- Pt2MoSi2Ge(010) slab in Pmc2_1, no. 26, 9.3 Å film: r2SCAN+D3(BJ)-ATM+SOC (remark: doubtful: it includes the strain energy of another functional's geometry) γ_surf 2.8 J m⁻²